Relaxed structures from a DFT study of these cases:
- a layer of atomic F on the Al-terminated NiAl(100) surface; 10.6 F atoms/nm²
- subsurface interstitial F under the Al-terminated NiAl(100) surface
- inward diffusion of F at the Al-terminated NiAl(100) surface
- outward diffusion of F at the Al-terminated NiAl(100) surface
- the transition state for diffusion of F into the Al-terminated NiAl(100) surface

They can include metastable forms, forms that only their symmetry keeps from distorting, and reference structures, such as a clean host or a free molecule. Many lattices were held, and may come from another functional. Learned potentials proposed many of the starting structures, and made any amorphous part.

A slab (40 Al, 7 F and 32 Ni atoms), relaxed in rev-vdW-DF2 with the first 24 atoms held:
79
Lattice="8.1419 0 0 0 8.1419 0 0 0 25" pbc="T T F"
Al 2.035 0 5.5
Al 6.106 0 5.5
Al 0 2.035 5.5
Al 4.071 2.035 5.5
Al 2.035 4.071 5.5
Al 6.106 4.071 5.5
Al 0 6.106 5.5
Al 4.071 6.106 5.5
Ni 0 0 6.939
Ni 4.071 0 6.939
Ni 2.035 2.035 6.939
Ni 6.106 2.035 6.939
Ni 0 4.071 6.939
Ni 4.071 4.071 6.939
Ni 2.035 6.106 6.939
Ni 6.106 6.106 6.939
Al 2.035 0 8.379
Al 6.106 0 8.379
Al 0 2.035 8.379
Al 4.071 2.035 8.379
Al 2.035 4.071 8.379
Al 6.106 4.071 8.379
Al 0 6.106 8.379
Al 4.071 6.106 8.379
Ni 0 0.001 9.846
Ni 4.071 0.001 9.846
Ni 2.035 2.037 9.827
Ni 6.106 2.036 9.846
Ni 0.001 4.071 9.827
Ni 4.07 4.072 9.827
Ni 2.035 6.106 9.827
Ni 6.106 6.106 9.846
Al 2.034 0.002 11.275
Al 6.106 0.001 11.275
Al 0.004 2.041 11.274
Al 4.066 2.042 11.274
Al 2.035 4.072 11.276
Al 6.106 4.072 11.275
Al 0.004 6.103 11.274
Al 4.066 6.103 11.274
Ni 0.009 0.002 12.721
Ni 4.058 0.002 12.72
Ni 6.106 2.048 12.721
Ni 2.035 2.052 12.73
Ni 0.014 4.073 12.73
Ni 4.057 4.073 12.73
Ni 2.035 6.095 12.73
Ni 6.107 6.097 12.72
Al 6.104 0.001 14.137
Al 0.012 2.051 14.14
Al 4.057 2.052 14.138
Al 0.014 6.097 14.138
Al 4.057 6.097 14.137
Al 2.033 0.004 14.152
Al 2.035 4.075 14.2
Al 6.106 4.071 14.153
Ni 4.089 0.006 15.534
Ni 8.114 0.005 15.54
Ni 6.106 2.011 15.541
Ni 6.107 6.129 15.535
Ni 2.035 2.036 15.718
Ni 4.076 4.077 15.718
Ni 8.137 4.077 15.719
Ni 2.036 6.117 15.719
Al 2.034 0.005 17.005
Al 4.112 1.998 16.955
Al 8.101 1.999 16.956
Al 6.106 4.075 17.005
Al 4.117 6.159 16.953
Al 8.097 6.156 16.955
Al 2.036 4.079 17.12
Al 6.112 0.017 17.696
F 4.86 1.261 18.426
F 7.359 1.263 18.431
F 4.862 6.908 18.419
F 7.356 6.906 18.424
F 2.033 0.006 18.696
F 6.097 4.083 18.696
F 2.025 4.083 18.812

A slab (40 Al, 7 F and 32 Ni atoms), relaxed in rev-vdW-DF2 with the first 24 atoms held:
79
Lattice="8.1419 0 0 0 8.1419 0 0 0 25" pbc="T T F"
Al 2.035 0 5.5
Al 6.106 0 5.5
Al 0 2.035 5.5
Al 4.071 2.035 5.5
Al 2.035 4.071 5.5
Al 6.106 4.071 5.5
Al 0 6.106 5.5
Al 4.071 6.106 5.5
Ni 0 0 6.939
Ni 4.071 0 6.939
Ni 2.035 2.035 6.939
Ni 6.106 2.035 6.939
Ni 0 4.071 6.939
Ni 4.071 4.071 6.939
Ni 2.035 6.106 6.939
Ni 6.106 6.106 6.939
Al 2.035 0 8.379
Al 6.106 0 8.379
Al 0 2.035 8.379
Al 4.071 2.035 8.379
Al 2.035 4.071 8.379
Al 6.106 4.071 8.379
Al 0 6.106 8.379
Al 4.071 6.106 8.379
Ni 0.004 0.003 9.84
Ni 2.035 2.033 9.843
Ni 6.111 2.039 9.838
Ni 4.069 4.068 9.825
Ni 8.14 4.071 9.828
Ni 2.03 6.102 9.844
Ni 6.106 6.107 9.825
Ni 4.073 0.001 9.854
Al 6.118 0.007 11.274
Al 0 2.042 11.278
Al 4.079 2.039 11.274
Al 2.028 4.065 11.275
Al 6.106 4.076 11.274
Al 4.065 6.099 11.27
Al 8.134 6.104 11.275
Al 2.038 8.133 11.276
Ni 0.013 0 12.734
Ni 2.043 2.034 12.717
Ni 6.116 2.068 12.742
Ni 4.072 4.072 12.718
Ni 8.126 4.082 12.747
Ni 2.017 6.074 12.73
Ni 6.091 6.104 12.704
Ni 4.093 8.135 12.708
Al 6.139 0 14.133
Al 0.02 2.051 14.137
Al 4.077 2.051 14.144
Al 4.063 6.073 14.147
Al 2.064 8.123 14.144
Al 2.037 4.039 14.169
Al 6.078 4.114 14.19
Al 8.092 6.115 14.152
Ni 4.11 0.007 15.472
Ni 1.973 6.071 15.526
Ni 0.129 0.035 15.617
Ni 2.069 1.975 15.597
Ni 6.12 2.087 15.578
Ni 8.108 4.107 15.703
Ni 4.038 3.97 15.801
Ni 6.025 6.108 15.793
Al 6.129 0.032 16.898
Al 8.135 2.063 16.935
Al 3.932 6.179 16.933
Al 2.007 4.051 17.032
Al 8.131 6.148 16.976
Al 4.118 1.847 17.126
Al 6.073 4.078 17.124
Al 1.782 0.059 17.724
F 5.436 0.859 18.332
F 2.972 1.29 18.447
F 3.14 6.978 18.352
F 0.5 1.304 18.495
F 0.643 6.897 18.509
F 1.935 4.122 18.722
F 6.135 3.933 18.813

A slab (40 Al, 7 F and 32 Ni atoms), relaxed in rev-vdW-DF2 with the first 24 atoms held:
79
Lattice="8.1419 0 0 0 8.1419 0 0 0 25" pbc="T T F"
Al 2.035 0 5.5
Al 6.106 0 5.5
Al 0 2.035 5.5
Al 4.071 2.035 5.5
Al 2.035 4.071 5.5
Al 6.106 4.071 5.5
Al 0 6.106 5.5
Al 4.071 6.106 5.5
Ni 0 0 6.939
Ni 4.071 0 6.939
Ni 2.035 2.035 6.939
Ni 6.106 2.035 6.939
Ni 0 4.071 6.939
Ni 4.071 4.071 6.939
Ni 2.035 6.106 6.939
Ni 6.106 6.106 6.939
Al 2.035 0 8.379
Al 6.106 0 8.379
Al 0 2.035 8.379
Al 4.071 2.035 8.379
Al 2.035 4.071 8.379
Al 6.106 4.071 8.379
Al 0 6.106 8.379
Al 4.071 6.106 8.379
Ni 2.036 2.035 9.823
Ni 6.107 2.036 9.85
Ni 4.078 4.071 9.828
Ni 8.135 4.071 9.828
Ni 2.036 6.107 9.823
Ni 4.078 0 9.852
Ni 8.135 0 9.852
Ni 6.107 6.106 9.85
Al 2.036 0 11.27
Al 6.107 0.001 11.289
Al 4.074 2.039 11.272
Al 8.139 2.039 11.272
Al 2.035 4.071 11.256
Al 6.107 4.071 11.282
Al 4.074 6.103 11.272
Al 8.139 6.104 11.272
Ni 0.007 0.001 12.717
Ni 4.065 0.001 12.717
Ni 6.107 2.042 12.739
Ni 2.036 2.061 12.671
Ni 0.031 4.072 12.719
Ni 4.041 4.071 12.719
Ni 2.036 6.082 12.671
Ni 6.107 6.102 12.738
Al 2.036 0.001 14.118
Al 0.043 2.065 14.15
Al 4.028 2.065 14.149
Al 6.107 4.072 14.131
Al 0.043 6.079 14.149
Al 4.029 6.079 14.149
Al 6.107 0.001 14.201
Al 2.036 4.072 14.216
Ni 0.024 0.002 15.474
Ni 4.049 0.002 15.474
Ni 6.107 2.107 15.504
Ni 6.107 6.038 15.504
Ni 2.036 2.117 15.831
Ni 0.022 4.073 15.776
Ni 4.051 4.073 15.777
Ni 2.036 6.032 15.825
Al 2.037 0.003 16.873
Al 4.204 1.879 16.985
Al 8.011 1.879 16.985
Al 6.108 4.073 17.039
Al 4.203 6.267 16.985
Al 8.011 6.268 16.984
Al 2.037 4.078 17.244
F 4.844 1.255 18.586
F 7.37 1.255 18.586
F 4.844 6.89 18.587
F 7.37 6.89 18.586
F 6.112 4.073 18.733
F 2.039 4.088 18.931
Al 6.107 0.002 19.1
F 6.109 0.002 20.751

A slab (40 Al, 7 F and 32 Ni atoms), relaxed in rev-vdW-DF2 with the first 24 atoms held:
79
Lattice="8.1419 0 0 0 8.1419 0 0 0 25" pbc="T T F"
Al 2.035 0 5.5
Al 6.106 0 5.5
Al 0 2.035 5.5
Al 4.071 2.035 5.5
Al 2.035 4.071 5.5
Al 6.106 4.071 5.5
Al 0 6.106 5.5
Al 4.071 6.106 5.5
Ni 0 0 6.939
Ni 4.071 0 6.939
Ni 2.035 2.035 6.939
Ni 6.106 2.035 6.939
Ni 0 4.071 6.939
Ni 4.071 4.071 6.939
Ni 2.035 6.106 6.939
Ni 6.106 6.106 6.939
Al 2.035 0 8.379
Al 6.106 0 8.379
Al 0 2.035 8.379
Al 4.071 2.035 8.379
Al 2.035 4.071 8.379
Al 6.106 4.071 8.379
Al 0 6.106 8.379
Al 4.071 6.106 8.379
Ni 0.001 -0.001 9.846
Ni 4.07 -0.001 9.846
Ni 2.035 2.036 9.827
Ni 6.107 2.036 9.846
Ni 0.001 4.071 9.827
Ni 4.07 4.071 9.827
Ni 2.035 6.104 9.827
Ni 6.107 6.106 9.846
Al 6.107 -0.001 11.274
Al 0.005 2.04 11.273
Al 4.066 2.04 11.273
Al 2.036 4.07 11.275
Al 6.107 4.07 11.275
Al 0.005 6.1 11.274
Al 4.066 6.101 11.274
Al 2.036 8.14 11.274
Ni 2.035 2.047 12.728
Ni 6.107 2.045 12.718
Ni 0.014 4.07 12.731
Ni 4.058 4.071 12.73
Ni 2.035 6.09 12.732
Ni 6.107 6.094 12.721
Ni 0.011 8.14 12.72
Ni 4.061 8.14 12.719
Al 6.106 -0.001 14.135
Al 0.016 2.045 14.136
Al 4.056 2.046 14.134
Al 0.012 6.091 14.14
Al 4.06 6.091 14.139
Al 2.037 4.066 14.2
Al 6.107 4.073 14.152
Al 2.035 8.14 14.151
Ni 6.108 2.021 15.522
Ni 4.09 8.135 15.532
Ni 8.116 8.135 15.541
Ni 6.108 6.14 15.551
Ni 2.037 2.023 15.721
Ni 4.078 4.064 15.718
Ni 8.139 4.062 15.717
Ni 2.037 6.105 15.713
Al 4.125 1.978 16.949
Al 8.093 1.981 16.953
Al 6.107 4.063 17.004
Al 4.11 6.142 16.955
Al 8.107 6.137 16.957
Al 2.037 8.136 17.004
Al 2.038 4.06 17.119
Al 6.117 8.097 17.696
F 4.871 1.212 18.407
F 7.357 1.215 18.416
F 4.861 6.861 18.433
F 7.366 6.857 18.44
F 6.112 4.046 18.695
F 2.041 8.126 18.695
F 2.043 4.071 18.811

A slab (40 Al, 7 F and 32 Ni atoms), relaxed in rev-vdW-DF2 with the first 24 atoms held:
79
Lattice="8.1419 0 0 0 8.1419 0 0 0 25" pbc="T T F"
Al 2.035 0 5.5
Al 6.106 0 5.5
Al 0 2.035 5.5
Al 4.071 2.035 5.5
Al 2.035 4.071 5.5
Al 6.106 4.071 5.5
Al 0 6.106 5.5
Al 4.071 6.106 5.5
Ni 0 0 6.939
Ni 4.071 0 6.939
Ni 2.035 2.035 6.939
Ni 6.106 2.035 6.939
Ni 0 4.071 6.939
Ni 4.071 4.071 6.939
Ni 2.035 6.106 6.939
Ni 6.106 6.106 6.939
Al 2.035 0 8.379
Al 6.106 0 8.379
Al 0 2.035 8.379
Al 4.071 2.035 8.379
Al 2.035 4.071 8.379
Al 6.106 4.071 8.379
Al 0 6.106 8.379
Al 4.071 6.106 8.379
Ni 2.035 2.033 9.826
Ni 6.107 2.035 9.847
Ni 4.079 4.071 9.827
Ni 8.133 4.071 9.826
Ni 2.035 6.109 9.826
Ni 6.107 6.107 9.847
Ni 4.079 0 9.853
Ni 8.135 0 9.853
Al 2.036 0 11.27
Al 6.108 0.001 11.291
Al 4.076 2.039 11.275
Al 8.137 2.038 11.275
Al 2.035 4.071 11.25
Al 6.107 4.072 11.279
Al 4.076 6.104 11.275
Al 8.137 6.103 11.275
Ni 0.008 0 12.718
Ni 4.068 0 12.717
Ni 6.107 2.047 12.739
Ni 2.036 2.065 12.668
Ni 0.033 4.071 12.714
Ni 4.037 4.071 12.714
Ni 2.036 6.076 12.666
Ni 6.107 6.099 12.738
Al 2.039 0 14.104
Al 6.106 4.075 14.117
Al 6.109 0.002 14.182
Al 0.035 2.064 14.162
Al 4.037 2.064 14.162
Al 2.036 4.071 14.221
Al 0.036 6.078 14.162
Al 4.036 6.079 14.161
Ni 0.105 0 15.475
Ni 3.974 -0.001 15.476
Ni 6.106 2.189 15.525
Ni 6.106 5.961 15.527
Ni 2.035 2.118 15.834
Ni 0.028 4.071 15.813
Ni 4.044 4.071 15.813
Ni 2.036 6.02 15.838
Al 2.04 8.141 16.919
F 6.107 0.012 16.952
Al 4.151 1.922 17.026
Al 8.06 1.921 17.024
Al 4.152 6.22 17.026
Al 8.062 6.223 17.024
Al 6.108 4.073 17.101
Al 2.037 4.067 17.271
Al 6.108 0.004 18.647
F 4.811 1.284 18.737
F 7.406 1.284 18.736
F 4.813 6.864 18.735
F 7.405 6.864 18.734
F 6.112 4.071 18.802
F 2.044 4.062 18.967

A slab (40 Al, 7 F and 32 Ni atoms), relaxed in rev-vdW-DF2 with the first 24 atoms held:
79
Lattice="8.1419 0 0 0 8.1419 0 0 0 25" pbc="T T F"
Al 2.035 0 5.5
Al 6.106 0 5.5
Al 0 2.035 5.5
Al 4.071 2.035 5.5
Al 2.035 4.071 5.5
Al 6.106 4.071 5.5
Al 0 6.106 5.5
Al 4.071 6.106 5.5
Ni 0 0 6.939
Ni 4.071 0 6.939
Ni 2.035 2.035 6.939
Ni 6.106 2.035 6.939
Ni 0 4.071 6.939
Ni 4.071 4.071 6.939
Ni 2.035 6.106 6.939
Ni 6.106 6.106 6.939
Al 2.035 0 8.379
Al 6.106 0 8.379
Al 0 2.035 8.379
Al 4.071 2.035 8.379
Al 2.035 4.071 8.379
Al 6.106 4.071 8.379
Al 0 6.106 8.379
Al 4.071 6.106 8.379
Ni 2.053 2.037 9.827
Ni 6.114 2.033 9.822
Ni 4.069 4.081 9.841
Ni 8.137 4.084 9.828
Ni 2.024 6.11 9.832
Ni 6.099 6.096 9.852
Ni 0.002 8.129 9.857
Ni 4.068 8.138 9.852
Al 0.027 2.043 11.241
Al 4.098 2.04 11.279
Al 2.025 4.082 11.265
Al 6.105 4.062 11.281
Al 4.058 6.12 11.299
Al 8.12 6.101 11.306
Al 2.042 8.139 11.282
Al 6.099 8.115 11.274
Ni 6.196 2.009 12.584
Ni 2.048 2.088 12.64
Ni 0.009 0.044 12.723
Ni 4.041 4.061 12.709
Ni 2.012 6.059 12.684
Ni 6.066 6.051 12.745
Ni 4.064 0.061 12.772
Ni 0.012 4.03 12.774
Al 2.009 8.127 14.103
Al 6.107 8.07 14.085
Al 0.115 2.095 14.234
Al 6.159 4.106 14.18
Al 3.997 6.045 14.227
Al 0.022 6.1 14.197
Al 3.882 2.074 14.252
Al 2.042 4.133 14.313
F 5.504 2.608 15.048
Ni 0.072 0.051 15.495
Ni 3.911 8.112 15.511
Ni 6.057 6.045 15.594
Ni 0.011 4.249 15.948
Ni 1.947 6.208 15.928
Ni 2.018 2.413 16.104
Ni 3.83 4.341 16.203
Ni 6.037 0.53 16.388
Al 1.992 0.215 16.934
Al 7.865 1.996 17.105
Al 7.875 6.494 17.107
Al 4.231 6.499 17.182
Al 4.217 1.996 17.251
Al 6.043 4.199 17.259
Al 1.871 4.339 17.542
Al 6.081 0.326 18.62
F 4.814 7.085 18.839
F 7.36 7.098 18.782
F 6.219 4.442 18.93
F 7.447 1.501 18.969
F 4.721 1.48 19.074
F 1.81 4.427 19.22

A slab (40 Al, 7 F and 32 Ni atoms), relaxed in rev-vdW-DF2 with the first 24 atoms held:
79
Lattice="8.1419 0 0 0 8.1419 0 0 0 25" pbc="T T F"
Al 2.035 0 5.5
Al 6.106 0 5.5
Al 0 2.035 5.5
Al 4.071 2.035 5.5
Al 2.035 4.071 5.5
Al 6.106 4.071 5.5
Al 0 6.106 5.5
Al 4.071 6.106 5.5
Ni 0 0 6.939
Ni 4.071 0 6.939
Ni 2.035 2.035 6.939
Ni 6.106 2.035 6.939
Ni 0 4.071 6.939
Ni 4.071 4.071 6.939
Ni 2.035 6.106 6.939
Ni 6.106 6.106 6.939
Al 2.035 0 8.379
Al 6.106 0 8.379
Al 0 2.035 8.379
Al 4.071 2.035 8.379
Al 2.035 4.071 8.379
Al 6.106 4.071 8.379
Al 0 6.106 8.379
Al 4.071 6.106 8.379
Ni 2.026 2.044 9.839
Ni 6.11 2.046 9.838
Ni 4.074 4.055 9.824
Ni 8.132 4.079 9.841
Ni 2.023 6.101 9.828
Ni 6.119 6.098 9.846
Ni 4.079 8.138 9.828
Ni 0.005 0.007 9.852
Al 4.072 6.076 11.243
Al 2.041 0.001 11.262
Al 6.131 0.011 11.269
Al 4.074 2.023 11.28
Al 8.123 2.053 11.304
Al 2.023 4.074 11.27
Al 6.106 4.061 11.298
Al 0.001 6.117 11.307
Ni 4.1 8.071 12.575
Ni 0.034 0.039 12.725
Ni 2.047 2.06 12.703
Ni 0.044 4.085 12.738
Ni 4.014 4.059 12.687
Ni 2.079 6.081 12.736
Ni 6.068 6.101 12.738
Ni 6.052 2.043 12.812
Al 6.105 4.11 14.127
Al 2.023 8.094 14.085
Al 6.17 8.128 14.088
Al 4.039 2.173 14.245
Al 4.022 6.032 14.219
Al 0.008 6.088 14.203
Al 0.037 2.115 14.263
Al 2.003 4.065 14.31
F 3.486 0.57 15.108
Ni 0.126 0.041 15.528
Ni 6.03 5.97 15.593
Ni 6.059 2.34 15.655
Ni 8.08 4.175 15.896
Ni 1.927 6.073 15.92
Ni 3.891 4.113 15.988
Ni 1.83 2.36 16.213
Ni 5.84 0.099 16.418
Al 2.059 0.094 16.971
Al 7.819 1.833 17.142
Al 7.833 6.42 17.075
Al 4.183 6.5 17.114
Al 6.001 4.166 17.194
Al 4.189 1.845 17.262
Al 1.906 4.283 17.506
Al 5.942 0.045 18.657
F 7.33 6.919 18.804
F 7.334 1.289 18.867
F 6.113 4.119 18.882
F 4.722 6.86 18.976
F 4.742 1.377 19.07
F 1.891 4.449 19.18

A slab (40 Al, 7 F and 32 Ni atoms), relaxed in rev-vdW-DF2 with the first 24 atoms held:
79
Lattice="8.1419 0 0 0 8.1419 0 0 0 25" pbc="T T F"
Al 2.035 0 5.5
Al 6.106 0 5.5
Al 0 2.035 5.5
Al 4.071 2.035 5.5
Al 2.035 4.071 5.5
Al 6.106 4.071 5.5
Al 0 6.106 5.5
Al 4.071 6.106 5.5
Ni 0 0 6.939
Ni 4.071 0 6.939
Ni 2.035 2.035 6.939
Ni 6.106 2.035 6.939
Ni 0 4.071 6.939
Ni 4.071 4.071 6.939
Ni 2.035 6.106 6.939
Ni 6.106 6.106 6.939
Al 2.035 0 8.379
Al 6.106 0 8.379
Al 0 2.035 8.379
Al 4.071 2.035 8.379
Al 2.035 4.071 8.379
Al 6.106 4.071 8.379
Al 0 6.106 8.379
Al 4.071 6.106 8.379
Ni 2.047 2.032 9.832
Ni 0.002 4.061 9.841
Ni 4.076 4.058 9.828
Ni 2.017 6.105 9.827
Ni 6.098 6.109 9.823
Ni 0.003 0.003 9.851
Ni 4.069 0.013 9.857
Ni 6.114 2.047 9.852
Al 4.044 6.1 11.241
Al 2.028 0.002 11.282
Al 6.113 0.027 11.273
Al 0.013 2.022 11.298
Al 4.092 2.043 11.305
Al 2.046 4.06 11.265
Al 6.108 4.08 11.282
Al 8.114 6.101 11.28
Ni 2.023 6.055 12.64
Ni 6.015 6.135 12.585
Ni 2.059 2.082 12.684
Ni 6.146 2.091 12.744
Ni 0.032 4.078 12.708
Ni 4.06 8.104 12.72
Ni 4.059 4.115 12.776
Ni 0.007 8.081 12.773
Al 2.062 0.016 14.103
Al 6.105 0.073 14.085
Al 4.049 2.043 14.196
Al 0.073 2.096 14.226
Al 6.053 4.034 14.181
Al 3.957 6.05 14.234
Al 2.029 4.01 14.312
Al 0.19 6.069 14.251
F 6.711 5.531 15.048
Ni 0.16 0.029 15.513
Ni 4.001 8.095 15.495
Ni 6.154 2.094 15.594
Ni 2.122 1.935 15.925
Ni 4.059 3.894 15.946
Ni 2.051 5.73 16.105
Ni 0.238 3.801 16.203
Ni 6.176 7.591 16.382
Al 2.08 7.928 16.932
Al 4.333 1.653 17.106
Al 4.341 6.146 17.107
Al 7.984 1.646 17.179
Al 6.168 3.945 17.257
Al 8 6.144 17.256
Al 2.197 3.804 17.54
Al 6.132 7.818 18.612
F 4.854 1.047 18.776
F 7.397 1.06 18.833
F 5.988 3.708 18.928
F 4.765 6.645 18.968
F 7.492 6.667 19.075
F 2.256 3.706 19.217

A slab (40 Al, 7 F and 32 Ni atoms), relaxed in rev-vdW-DF2 with the first 24 atoms held:
79
Lattice="8.1419 0 0 0 8.1419 0 0 0 25" pbc="T T F"
Al 2.035 0 5.5
Al 6.106 0 5.5
Al 0 2.035 5.5
Al 4.071 2.035 5.5
Al 2.035 4.071 5.5
Al 6.106 4.071 5.5
Al 0 6.106 5.5
Al 4.071 6.106 5.5
Ni 0 0 6.939
Ni 4.071 0 6.939
Ni 2.035 2.035 6.939
Ni 6.106 2.035 6.939
Ni 0 4.071 6.939
Ni 4.071 4.071 6.939
Ni 2.035 6.106 6.939
Ni 6.106 6.106 6.939
Al 2.035 0 8.379
Al 6.106 0 8.379
Al 0 2.035 8.379
Al 4.071 2.035 8.379
Al 2.035 4.071 8.379
Al 6.106 4.071 8.379
Al 0 6.106 8.379
Al 4.071 6.106 8.379
Ni 2.028 2.057 9.829
Ni 0.01 4.071 9.828
Ni 4.06 4.071 9.817
Ni 2.028 6.085 9.829
Ni 4.073 -0.001 9.864
Ni 8.136 0 9.873
Ni 6.118 2.041 9.871
Ni 6.118 6.1 9.871
Al 2.015 0 11.212
Al 6.111 4.072 11.247
Al 6.114 8.141 11.157
Al 0.008 2.038 11.326
Al 4.07 2.064 11.289
Al 2.029 4.071 11.293
Al 0.006 6.103 11.327
Al 4.07 6.077 11.291
Ni 3.831 8.141 12.604
Ni 2.061 2.074 12.739
Ni 2.061 6.066 12.739
Ni 0.308 -0.001 12.819
Ni 6.103 2.288 12.757
Ni 0.043 4.07 12.782
Ni 4.016 4.069 12.777
Ni 6.102 5.851 12.766
F 6.023 0.003 13.027
Al 0.029 2.071 14.228
Al 0.03 6.07 14.228
Al 4.032 6.098 14.25
Al 4.033 2.042 14.251
Al 2.021 4.07 14.292
Al 6.076 4.065 14.261
Al 2.229 8.141 14.258
Al 6.313 8.133 14.851
Ni 0.336 0.004 15.552
Ni 5.998 2.175 15.681
Ni 5.996 5.952 15.676
Ni 4.277 0 15.882
Ni 2.013 2.128 15.901
Ni 3.95 4.07 15.928
Ni 8.068 4.07 15.876
Ni 2.014 6.017 15.902
Al 2.135 0.001 17.033
Al 8.019 1.889 17.005
Al 8.015 6.256 16.998
Al 4.054 2.018 17.178
Al 6.075 4.068 17.22
Al 4.058 6.125 17.176
Al 1.902 4.071 17.344
Al 5.827 0.005 17.992
F 7.205 1.209 18.49
F 7.202 6.939 18.481
F 4.715 1.31 18.756
F 4.718 6.837 18.752
F 6.082 4.074 18.91
F 1.941 4.06 19.037

A slab (40 Al, 7 F and 32 Ni atoms), relaxed in rev-vdW-DF2 with the first 24 atoms held:
79
Lattice="8.1419 0 0 0 8.1419 0 0 0 25" pbc="T T F"
Al 2.035 0 5.5
Al 6.106 0 5.5
Al 0 2.035 5.5
Al 4.071 2.035 5.5
Al 2.035 4.071 5.5
Al 6.106 4.071 5.5
Al 0 6.106 5.5
Al 4.071 6.106 5.5
Ni 0 0 6.939
Ni 4.071 0 6.939
Ni 2.035 2.035 6.939
Ni 6.106 2.035 6.939
Ni 0 4.071 6.939
Ni 4.071 4.071 6.939
Ni 2.035 6.106 6.939
Ni 6.106 6.106 6.939
Al 2.035 0 8.379
Al 6.106 0 8.379
Al 0 2.035 8.379
Al 4.071 2.035 8.379
Al 2.035 4.071 8.379
Al 6.106 4.071 8.379
Al 0 6.106 8.379
Al 4.071 6.106 8.379
Ni 8.121 -0.001 9.836
Ni 6.123 2.028 9.828
Ni 2.011 2.054 9.829
Ni 0.012 4.05 9.834
Ni 4.073 4.094 9.812
Ni 2.043 6.092 9.821
Ni 4.064 0.017 9.861
Ni 6.124 6.092 9.874
Al 4.076 2.139 11.245
Al 1.95 8.135 11.247
Al 6.111 0.008 11.302
Al 8.126 2.014 11.324
Al 6.122 4.001 11.279
Al 2.052 4.082 11.298
Al 0.069 6.085 11.279
Al 4.073 6.108 11.288
Ni 3.858 0.241 12.49
Ni 6.295 5.903 12.598
Ni 2.032 2.081 12.729
Ni 6.083 2.019 12.844
Ni 0.059 4.025 12.763
Ni 4.079 4.121 12.785
Ni 2.095 6.068 12.801
Ni 8.106 8.1 12.801
F 4.971 7.257 13.753
Al 2.09 0.002 14.147
Al 0.038 2.051 14.247
Al 4.018 2.016 14.318
Al 2.014 4.004 14.314
Al 6.107 4.095 14.258
Al 0.015 6.021 14.261
Al 6.366 0.097 14.496
Al 3.951 5.889 14.482
Ni 0.273 8.04 15.634
Ni 6.044 2.164 15.678
Ni 1.958 2.076 15.93
Ni 8.08 4.019 15.915
Ni 1.985 5.908 15.944
Ni 6.164 5.993 15.877
Ni 3.971 3.987 16.044
Ni 4.657 8.087 16.174
Al 2.313 8.075 16.876
Al 8.003 1.82 17.044
Al 8.108 6.178 17.181
Al 4.113 1.932 17.271
Al 6.091 4.022 17.279
Al 4.104 6.064 17.289
Al 1.937 3.977 17.406
Al 5.88 8.017 18.228
F 7.262 1.124 18.554
F 7.308 6.849 18.69
F 4.768 1.248 18.897
F 4.745 6.705 18.941
F 6.193 3.94 18.967
F 1.894 4.022 19.098

A slab (40 Al, 7 F and 32 Ni atoms), relaxed in rev-vdW-DF2 with the first 24 atoms held:
79
Lattice="8.1419 0 0 0 8.1419 0 0 0 25" pbc="T T F"
Al 2.035 0 5.5
Al 6.106 0 5.5
Al 0 2.035 5.5
Al 4.071 2.035 5.5
Al 2.035 4.071 5.5
Al 6.106 4.071 5.5
Al 0 6.106 5.5
Al 4.071 6.106 5.5
Ni 0 0 6.939
Ni 4.071 0 6.939
Ni 2.035 2.035 6.939
Ni 6.106 2.035 6.939
Ni 0 4.071 6.939
Ni 4.071 4.071 6.939
Ni 2.035 6.106 6.939
Ni 6.106 6.106 6.939
Al 2.035 0 8.379
Al 6.106 0 8.379
Al 0 2.035 8.379
Al 4.071 2.035 8.379
Al 2.035 4.071 8.379
Al 6.106 4.071 8.379
Al 0 6.106 8.379
Al 4.071 6.106 8.379
Ni 2.036 2.034 9.826
Ni 6.107 2.035 9.847
Ni 4.079 4.071 9.827
Ni 8.133 4.071 9.826
Ni 2.036 6.109 9.826
Ni 6.107 6.106 9.847
Ni 4.079 0 9.853
Ni 8.136 0 9.853
Al 2.035 4.072 11.25
Al 2.038 0 11.27
Al 6.11 -0.001 11.29
Al 4.077 2.039 11.274
Al 8.138 2.038 11.275
Al 6.107 4.07 11.28
Al 4.076 6.103 11.275
Al 8.137 6.103 11.274
Ni 4.072 0 12.716
Ni 6.108 2.042 12.737
Ni 2.036 2.067 12.666
Ni 0.034 4.07 12.715
Ni 4.037 4.071 12.713
Ni 2.036 6.076 12.667
Ni 6.108 6.094 12.739
Ni 0.013 8.141 12.718
Al 2.046 0 14.102
Al 6.107 4.065 14.117
Al 0.038 2.062 14.161
Al 4.037 2.064 14.16
Al 2.037 4.071 14.221
Al 0.037 6.078 14.162
Al 4.036 6.077 14.16
Al 6.115 8.14 14.182
Ni 0.119 0.001 15.474
Ni 3.988 0 15.475
Ni 6.106 2.175 15.527
Ni 6.106 5.948 15.525
Ni 2.035 2.12 15.837
Ni 0.027 4.069 15.811
Ni 4.042 4.071 15.816
Ni 2.037 6.022 15.836
Al 2.05 0 16.916
Al 4.157 1.917 17.024
Al 8.064 1.921 17.024
Al 4.155 6.221 17.025
Al 8.066 6.215 17.024
F 6.148 8.113 16.952
Al 6.108 4.065 17.101
Al 2.037 4.069 17.275
Al 6.125 8.132 18.646
F 4.829 1.27 18.728
F 7.417 1.275 18.735
F 7.423 6.849 18.743
F 4.827 6.855 18.735
F 6.109 4.069 18.802
F 2.036 4.075 18.97
